Computed values

formula, space group, functional, result
Cs4SiGeS6, Cm, optB88-vdW, ΔE_f -1.3 eV per atom
TiTaC2, R3m, LDA, volume 10 Å³/atom